Simulation summary

Compound	System	Theory	Remark	Harmonic frequency ω [cm⁻¹]	ν̃_harm with H replaced by ²H [cm⁻¹]
α-cristobalite SiO2(101) slab bearing 4.9 single silanols (≡Si-OH) per square nanometer of surface	band of the Si-O stretch of OH bonded to Hf and Si (one mode per cell) at the reacting site after the step O-HfCl3* + H2Se → O-HfCl2(SeH)* + HCl (earlier: HfCl4 binds at O-H and loses Cl as HCl), 1.6 nm² cell	r2SCAN+rVV10	such values missed their lab check in r2SCAN+rVV10; the product may have lower forms	823	801